DFT results

According to PBEsol, Hf4ZrS6Se4 in P3m1, #156 has a theoretical band gap of 0.49 eV.

At the HSE12s level, cubic perovskite LaCuO3 (P = 16 GPa) shows a theoretical band gap of 0.00 eV.

At the r2SCAN level, HfCoGe in Pnma, #62 shows a maximum first-shell bond length around cobalt of 2.467 Å.

According to r2SCAN, LaY3Ag2 in P4/mmm, #123 (+2.4% strain applied along the [110] axis) has a DOS within ~0.2 eV of E_F of 1.048 states/eV per atom, a strain-induced change in total energy of 2.905 meV per atom and a longitudinal stress in uniaxial tension (+) or compression (−) of 1.373 GPa.